DFT results

compound	system	theory	remark	result
near-interface oxygen vacancy in a-SiO2/a-InGaZnO4, structural model 2	layer: amorphous SiO2, distance from interface 1: 2.9 Å, bonded atoms: 2 Si	TASK	one site in one model; a metastable level in HSE06; the defect moves or rebonds away from this site; includes a wider rearrangement of the stack; not converged with the cell's size; the same calculation in HSE06 missed its lab check	transition level above valence band of amorphous InGaZnO4 (+2/+1) 1.68 eV
O vacancy with 2 of its neighboring O swapped for 2 N, near the a-Al2O3/a-InGaZnO4 interface	1.2 Å into the a-Al2O3 from interface 1	hybrid DFT (HSE06)	one site in one model; the defect moves or rebonds away from this site; includes a wider rearrangement of the stack; this method missed its lab check	transition level above valence band of amorphous InGaZnO4 (+3/0) 1.57 eV
interstitial-type O defect near the boundary of non-crystalline HfO2 on non-crystalline InGaZnO4	0.5 Å into the amorphous HfO2 from interface 1, bonded to 1 O + 1 Zn at charge +2, bonded to 1 Hf + 1 In + 1 Zn at charge -2	TASK	one site in one model; a metastable level in HSE06; the glass itself may hold the carrier; includes a wider rearrangement of the stack; the defect moves or rebonds away from this site; not converged with the cell's size; its depth differs with its charge; the same calculation in HSE06 missed its lab check	transition level above valence band of amorphous InGaZnO4 (-1/-2) 0.94 eV